When 4H-SiC (P63mc) doped with 3.8×10²⁰ cm⁻³ Te (0.781% of the Si sublattice) (periodic neutral impurity centers of 3m symmetry, hexagonal site with a first shell of 4 C, pristine r2SCAN lattice vectors, non-SOC calculation) is calculated with r2SCAN (remark: not checked against measurements; another form is close in energy, and other methods may prefer it), the calculated mean energy of the Te p level in the gap (above the valence band edge) is 1.84 eV, the calculated bottom of the Te p level in the gap (above the valence band edge) is 1.60 eV, the calculated top of the Te p level in the gap (above the valence band edge) is 1.97 eV, the occupancy of the Te p level in the band gap is 100 % and the share on Te of the Te p level in the gap is 33 %. We ran r2SCAN on Te-doped 4H-SiC (P6₃mc, 3.0×10²¹ cm⁻³, 6.25% of Si sites substituted) (periodic supercell, dopant charge state q = 0, k site next to 4 C, undoped r2SCAN cell parameters, site point group C$_{s}$, SOC not included) (remark: not checked against measurements; its carriers are neither clearly free nor bound) and found that its calculated mean energy of the Te p level in the gap (above the valence band edge) is 2.65 eV, its calculated bottom of the Te p level in the gap (above the valence band edge) is 1.45 eV, its calculated top of the Te p level in the gap (above the valence band edge) is 3.89 eV, its occupancy of the Te p level in the band gap is 56 % and its share on Te of the Te p level in the gap is 35 %.